We ran r2SCAN on KHf2N3 (I4/mmm) (temperature: 300) and found that its c-axis phonon thermal conductivity κph at room temperature (Boltzmann transport equation, r²SCAN meta-GGA) is 29.86 W m-1 K-1. When SrHf8C2N8 (P2_1/m) is calculated with r2SCAN, the theoretical density is 10.72 g/cc, the decomposition energy (negative if stable) is 3 meV/atom, the E_coh is 7.35 eV per atom and the DOS(EF) is 0.09 per eV per atom. When the (001) surface of RhSb2 (P21/c) is calculated with r²SCAN+rVV10, the surface energy is 1.17 J/m^2. We ran r²SCAN+rVV10 on a Ba3AlBi3(001) slab (Cmce) and found that its valence band maximum below the vacuum level is 3.29 eV.